Calculated properties

WTiMo2Te8 in P-6m2, point defect P(Te) (site 1 of 4), 1 in 24 by BEEF-vdW -> density of states within about 0.4 eV of the Fermi level 0.369 states/eV per atom
Sr4Sn2Bi5 in P2/m by DFT (PBEsol) -> volume 33.6 Å³ per atom
Sr6AlGaO2 in Fm-3m by MACE-MPA-0 (machine-learned potential) -> shear modulus (Hill average) 27.59 GPa, Young's modulus (Hill average) 66.54 GPa, highest zone-centre vibration of the computed cell 270.5 cm⁻¹, Poisson's ratio (Hill average) 0.206, longitudinal speed of sound in a polycrystal 4.333 km/s, transverse speed of sound in a polycrystal 2.636 km/s
Mg2Cd3Se2Te3 in I-4m2, point defect Na(Mg), 1 in 6 by DFT (PBEsol) (remark: doubtful) -> net spin moment of the cell 0.120 μB, largest spin moment on one atom 0.026 μB